Within rev-vdW-DF2//r2SCAN+rVV10, the reaction Fe* + 3 F* + 2 SiCl4(g) → Fe vacancy + FeFCl2(g) + 2 SiFCl3(g) at a top Fe atom (originally bonded to 5 F) on five-coordinate site of FeF3(01-12) (1.33 nm² surface cell) (remark: r2SCAN+rVV10 missed its lab check on which materials etch) is found to have a ΔE_overall per atom removed of 2.24 eV.